Simulation summary

With HISS + transition-state theory with r²SCAN prefactors, we obtain for an O vacancy in amorphous InGaZnO4 of low density (5.53 g/cm³) (168-atom sample no. 3) (remark: a learned potential made the glass; not checked against measurements; corrected for the glass's own relaxation) a log10 D0 (cm²/s), q = +2, 100–400 °C of 0.5.